Q: What does PBE give for Fe<sub>2</sub>PrB<sub>6</sub> [Pmma, no. 51]?
A: The crystal density is 6.18 g/cc, the decomposition energy ΔE<sub>d</sub> (compound minus competing phases) is 63 meV per atom and the electronic DOS g(E<sub>F</sub>) is 0.35 per eV per atom.

Task: estimate the r2SCAN result for NaSrVO4 [P21/c].
Answer: total magnetic moment per atom 0.00 μB per atom

Q: What does HSE06 give for MgK<sub>2</sub>S<sub>2</sub> [Ibam, no. 72]?
A: The calculated direct gap E<sub>g</sub>^dir is 4.15 eV.

Task: estimate the r2SCAN+rVV10 result for BaTl<sub>2</sub>GeTe<sub>4</sub> [I-42m, no. 121].
Answer: total magnetic moment per atom 0.00 μB per atom